Computed values

PET-MAD-S 1.6+D3(BJ) (machine-learned potential) run on MoSeTe, sheet, two layers, turned 180°, Se over Mo finished: binding energy of the two layers = 0.439 J/m²
PBE+D3(BJ) run on InBiPBr, 2D form, parallel-stacked bilayer, Bi on top of Br finished: binding energy of the two layers = 0.297 J/m²
r2SCAN+D3(BJ) run on GaSe, sheet, two layers, parallel, Se over Ga finished: binding energy of the two layers = 0.253 J/m²
rev-vdW-DF2 run on BSb, 2D form, 2L, parallel orientation, Sb eclipsing Sb finished: binding energy of the two layers = 0.164 J/m²
PET-OMAD-S+D3(BJ) (machine-learned potential) run on InGaTe2, 2D form, parallel-stacked bilayer with Te in the hollow position finished: binding energy of the two layers = 0.497 J/m²
PBE+D3(BJ) run on BiSbS3, 2D form, bilayer, 180° twist, S on top of S finished: binding energy of the two layers = 0.198 J/m²
LDA run on MoSTe, sheet, two layers, parallel, Te over a hollow finished: binding energy of the two layers = 0.365 J/m²
rVV10 run on WSeTe, 2D form, 180°-twisted bilayer with Se in the hollow position finished: binding energy of the two layers = 0.402 J/m²
PET-OMAD-S+D3(BJ) (machine-learned potential) run on InGaSe2, 2D form, 180°-twisted bilayer with Se in the hollow position finished: binding energy of the two layers = 0.492 J/m²
LDA run on BiSbSe3, 2D form, 2L, parallel orientation, Se eclipsing Se (remark: doubtful: it includes the strain energy of another functional's geometry) finished: binding energy of the two layers = 0.119 J/m²
PBE+D3(BJ) run on GaTe, 2D form, parallel-stacked bilayer with Te in the hollow position finished: binding energy of the two layers = 0.307 J/m²
rev-vdW-DF2 run on GeC, 2D form, parallel-stacked bilayer with C in the hollow position finished: binding energy of the two layers = 0.303 J/m²
PBE+D3(BJ) run on SnSSe, sheet, two layers, parallel, S over S finished: binding energy of the two layers = 0.329 J/m²
PBE+D3(BJ) run on SiSSe, sheet, two layers, parallel, Se over Se finished: binding energy of the two layers = 0.351 J/m²
PET-OMAD-S+D3(BJ) (machine-learned potential) run on MoS2, 2D form, bilayer, 180° twist, S on top of S finished: binding energy of the two layers = 0.593 J/m²
PET-OMAD-S+D3(BJ) (machine-learned potential) run on Al2SeS, 2D form, parallel-stacked bilayer, Se on top of S finished: binding energy of the two layers = 0.303 J/m²
optB88-vdW run on GaS, 2D form, bilayer, one layer rotated by 180°, S directly above Ga finished: binding energy of the two layers = 0.369 J/m²
LDA run on CdCl2, sheet, two layers, turned 180°, Cl over Cl finished: binding energy of the two layers = 0.103 J/m²
PET-OMAD-S+D3(BJ) (machine-learned potential) run on WS2, 2D form, 180°-twisted bilayer with S in the hollow position finished: binding energy of the two layers = 0.887 J/m²
PBE+D3(BJ) run on InS, sheet, two layers, parallel, S over In finished: binding energy of the two layers = 0.286 J/m²
PBEsol+D3(BJ) run on CaCl2, sheet, two layers, turned 180°, Cl over Cl finished: binding energy of the two layers = 0.168 J/m²
LDA run on WSSe, 2D form, 180°-twisted bilayer with S in the hollow position finished: binding energy of the two layers = 0.154 J/m²
PBE+D3(BJ) run on Sb2SeTe2, sheet, two layers, turned 180°, Te over Se finished: binding energy of the two layers = 0.236 J/m²
LDA run on PtSe2, 2D form, 2L, parallel orientation, Se eclipsing Se finished: binding energy of the two layers = 0.094 J/m²
PBE+D3(BJ) run on ScSbSeTe2, 2D form, bilayer, one layer rotated by 180°, Se directly above Sc finished: binding energy of the two layers = 0.370 J/m²
PBE+D3(BJ) run on TlGaSeTe, 2D form, bilayer, one layer rotated by 180°, Te directly above Ga finished: binding energy of the two layers = 0.319 J/m²
PBE+D3(BJ) run on ScSbSe2Te, 2D form, parallel-stacked bilayer, Te on top of Se finished: binding energy of the two layers = 0.267 J/m²
LDA run on SnS2, sheet, two layers, turned 180°, S over a deeper S finished: binding energy of the two layers = 0.173 J/m²
PBE+D3(BJ) run on BiAsSe2Te, 2D form, bilayer, one layer rotated by 180°, Te directly above Bi finished: binding energy of the two layers = 0.412 J/m²
LDA run on Ge2SbScSe5, 2D form, parallel-stacked bilayer with Se directly above non-interfacial Se finished: binding energy of the two layers = 0.219 J/m²
PET-OMAD-S+D3(BJ) (machine-learned potential) run on MoSe2, sheet, two layers, turned 180°, Se over Mo finished: binding energy of the two layers = 0.839 J/m²
PBE+D3(BJ) run on BeSiCS, sheet, two layers, parallel, S over S finished: binding energy of the two layers = 0.391 J/m²